First-principles data

1. amorphous InGaZnO4 (cooled at 3 K/ps), Ga atom (bonded to 4 O; 1.83 Å from the defect) at an O vacancy holding one H (charge +1; as H on metal; the missing O was bonded to 2 Ga and 1 Zn; nearest metals Ga at 1.8 Å, Ga at 2.0 Å, Zn at 2.7 Å, Zn at 2.9 Å and Zn at 3.2 Å): HSE06 on r2SCAN geometries (remark: such values missed their lab check; a learned potential made the glass) gallium-71 quadrupolar coupling C_Q 27.6 MHz